{"formula": "TaWO4", "sg": "No. 65", "case": "bromine at the oxygen position (next to 2 Ta and 1 W), 12.5% Br", "xc": "r2SCAN meta-GGA", "lattice parameter a [Å]": 8.588, "lattice constant b [Å]": 6.811, "length of lattice vector c [Å]": 2.804, "average distance from the dopant site to its 3 nearest neighbors [Å]": 2.681, "ΔV/V (per-atom volumes) [%]": 20.25}